DFT results

SnBa4As4 [P4_2/nmc, #137] | r2SCAN+rVV10 and r2SCAN | strongest IR peak position: 108 cm-1 | IR intensity of the most intense mode: 759 km/mol | ΣI_IR: 2393 km/mol | maximum polar LO phonon wavenumber: 224 cm-1
Ti2Y2O7 [C2/m, #12] | r²SCAN | strongest IR peak position: 623 cm-1 | IR intensity of the most intense mode: 3373 km/mol | ΣI_IR: 13892 km/mol | maximum polar LO phonon wavenumber: 933 cm-1
AgFe2GaTe4 [I-42m] | r2SCAN+rVV10 and PBEsol+U | strongest IR peak position: 209 cm-1 | IR intensity of the most intense mode: 557 km/mol | ΣI_IR: 825 km/mol | maximum polar LO phonon wavenumber: 222 cm-1
TlCl2 [I41/a] | r2SCAN+rVV10 and r2SCAN | strongest IR peak position: 267 cm-1 | IR intensity of the most intense mode: 197 km/mol | ΣI_IR: 424 km/mol | maximum polar LO phonon wavenumber: 295 cm-1
Ta2Sr2O7 [Fd-3m, #227] | r²SCAN | strongest IR peak position: 294 cm-1 | IR intensity of the most intense mode: 5846 km/mol | ΣI_IR: 17323 km/mol | maximum polar LO phonon wavenumber: 731 cm-1
TiNa2O3 [C2/c, #15] | r²SCAN | strongest IR peak position: 297 cm-1 | IR intensity of the most intense mode: 1212 km/mol | ΣI_IR: 3800 km/mol | maximum polar LO phonon wavenumber: 859 cm-1
WFeMn2O6 [P1, #1] | r2SCAN+U and HSE06 | strongest IR peak position: 357 cm-1 | IR intensity of the most intense mode: 1474 km/mol | ΣI_IR: 10586 km/mol | maximum polar LO phonon wavenumber: 793 cm-1
wilhelmkleinite (ZnFe2As2O10H2) | r2SCAN+U and HSE06 | strongest IR peak position: 3492 cm-1 | IR intensity of the most intense mode: 1953 km/mol | ΣI_IR: 13778 km/mol | maximum polar LO phonon wavenumber: 3513 cm-1
MoAg3O3F3 [R3, #146] | r²SCAN | strongest IR peak position: 764 cm-1 | IR intensity of the most intense mode: 2887 km/mol | ΣI_IR: 4873 km/mol | maximum polar LO phonon wavenumber: 862 cm-1
AgGaGeSe4 [I-4] | r2SCAN+rVV10 and r2SCAN | strongest IR peak position: 245 cm-1 | IR intensity of the most intense mode: 421 km/mol | ΣI_IR: 1133 km/mol | maximum polar LO phonon wavenumber: 291 cm-1
Pr(HCO2)3 [R3m, #160] | r²SCAN | strongest IR peak position: 1597 cm-1 | IR intensity of the most intense mode: 4124 km/mol | ΣI_IR: 7284 km/mol | maximum polar LO phonon wavenumber: 3035 cm-1
WAg2Se4 [I-42m, #121] | r2SCAN+rVV10 and r2SCAN | strongest IR peak position: 279 cm-1 | IR intensity of the most intense mode: 208 km/mol | ΣI_IR: 308 km/mol | maximum polar LO phonon wavenumber: 294 cm-1
AgInCr4Se8 [F-43m] | r2SCAN and HSE06 | strongest IR peak position: 258 cm-1 | IR intensity of the most intense mode: 1704 km/mol | ΣI_IR: 2112 km/mol | maximum polar LO phonon wavenumber: 285 cm-1
AgGeTeO6 [C2/c, #15] | r2SCAN and HSE06 | strongest IR peak position: 550 cm-1 | IR intensity of the most intense mode: 1396 km/mol | ΣI_IR: 6346 km/mol | maximum polar LO phonon wavenumber: 732 cm-1
Pd2GeO6 [C2/m, #12] | r2SCAN+rVV10 and r2SCAN | strongest IR peak position: 564 cm-1 | IR intensity of the most intense mode: 1449 km/mol | ΣI_IR: 5794 km/mol | maximum polar LO phonon wavenumber: 664 cm-1
Pt2RbSe3 [R-3m, #166] | r2SCAN+rVV10 and r2SCAN | strongest IR peak position: 228 cm-1 | IR intensity of the most intense mode: 103 km/mol | ΣI_IR: 219 km/mol | maximum polar LO phonon wavenumber: 232 cm-1
LaS2 [Pnma, #62] | r²SCAN | strongest IR peak position: 187 cm-1 | IR intensity of the most intense mode: 398 km/mol | ΣI_IR: 1306 km/mol | maximum polar LO phonon wavenumber: 447 cm-1
Co3O4 [Fd-3m, #227] | PBEsol+U | strongest IR peak position: 580 cm-1 | IR intensity of the most intense mode: 2151 km/mol | ΣI_IR: 3160 km/mol | maximum polar LO phonon wavenumber: 699 cm-1
Cd2TeSe [I-42d, #122] | r2SCAN+rVV10 and r2SCAN | strongest IR peak position: 149 cm-1 | IR intensity of the most intense mode: 147 km/mol | ΣI_IR: 579 km/mol | maximum polar LO phonon wavenumber: 197 cm-1 [lab value: CdSe0.5Te0.5 (alloy, wurtzite, P63mc): zone-centre LO phonon 194 cm⁻¹ (single crystal, 300 K, CdSe-like mode, average of A1 and E1, far-infrared reflectivity)]
double perovskite RuNiLa2O6 | PBEsol+U | strongest IR peak position: 390 cm-1 | IR intensity of the most intense mode: 1424 km/mol | ΣI_IR: 9506 km/mol | maximum polar LO phonon wavenumber: 653 cm-1
MnMg2Se3 [Imm2, #44] | r2SCAN+rVV10 and HSE06 | strongest IR peak position: 283 cm-1 | IR intensity of the most intense mode: 386 km/mol | ΣI_IR: 1469 km/mol | maximum polar LO phonon wavenumber: 335 cm-1
AgBiOSe [P4/nmm] | r²SCAN | strongest IR peak position: 234 cm-1 | IR intensity of the most intense mode: 1812 km/mol | ΣI_IR: 4142 km/mol | maximum polar LO phonon wavenumber: 484 cm-1
monoclinic MoZnO4 | r²SCAN | strongest IR peak position: 556 cm-1 | IR intensity of the most intense mode: 1929 km/mol | ΣI_IR: 6584 km/mol | maximum polar LO phonon wavenumber: 899 cm-1
BiTeCl [P6_3mc, #186] | r2SCAN+rVV10 and r2SCAN | strongest IR peak position: 91 cm-1 | IR intensity of the most intense mode: 721 km/mol | ΣI_IR: 861 km/mol | maximum polar LO phonon wavenumber: 191 cm-1
IrSnCuS4 [Imma, #74] | r²SCAN | strongest IR peak position: 267 cm-1 | IR intensity of the most intense mode: 241 km/mol | ΣI_IR: 829 km/mol | maximum polar LO phonon wavenumber: 389 cm-1
BaMnMoO6 [P312] | r2SCAN+U and HSE06 | strongest IR peak position: 442 cm-1 | IR intensity of the most intense mode: 6831 km/mol | ΣI_IR: 10512 km/mol | maximum polar LO phonon wavenumber: 744 cm-1
AlCuGeS4 [I-4, #82] | r²SCAN | strongest IR peak position: 368 cm-1 | IR intensity of the most intense mode: 639 km/mol | ΣI_IR: 2238 km/mol | maximum polar LO phonon wavenumber: 468 cm-1
Ag2VO6As [P-1, #2] | r²SCAN | strongest IR peak position: 709 cm-1 | IR intensity of the most intense mode: 1910 km/mol | ΣI_IR: 7310 km/mol | maximum polar LO phonon wavenumber: 967 cm-1
Ag2SrGeSeS3 [P1, #1] | r²SCAN | strongest IR peak position: 385 cm-1 | IR intensity of the most intense mode: 321 km/mol | ΣI_IR: 1878 km/mol | maximum polar LO phonon wavenumber: 403 cm-1
Al2GaScO6 [C2/c, #15] | r²SCAN | strongest IR peak position: 685 cm-1 | IR intensity of the most intense mode: 1228 km/mol | ΣI_IR: 8062 km/mol | maximum polar LO phonon wavenumber: 901 cm-1
Sc2MnMg2S6 [C2/m, #12] | r2SCAN and HSE06 | strongest IR peak position: 233 cm-1 | IR intensity of the most intense mode: 1639 km/mol | ΣI_IR: 7272 km/mol | maximum polar LO phonon wavenumber: 404 cm-1
Dy2O6S [C2/c, #15] | r²SCAN | strongest IR peak position: 1049 cm-1 | IR intensity of the most intense mode: 963 km/mol | ΣI_IR: 6529 km/mol | maximum polar LO phonon wavenumber: 1240 cm-1